PET-OMat-S (machine-learned potential) gives Y3NTe3 (space group P-62m, hexagonal) a C44 of 13.01 GPa.
PET-OMAD-S (machine-learned potential) gives CsGeI2Br (space group Pmmm, orthorhombic) ((001) in-plane biaxial strain of +1%) a V/N of 37.8 Å³/atom.
MACE-MPA-0 (machine-learned potential) gives CoPtGeSi (space group Pmn2_1, orthorhombic) (remark: without LO-TO splitting) a highest optical phonon frequency at Γ of 348 cm^-1.
MACE-MPA-0 (machine-learned potential) predicts that Ni2Ir3FeSi3 (space group P3m1, trigonal) has a lowest zone-center optical phonon frequency (negative if imaginary) of 37.44 cm^-1.